DFT results

optB88-vdW predicts that Zr3Nb3C4 (zirconium niobium carbide) (P3m1, trigonal) has a calculated E_gap of 0.00 eV.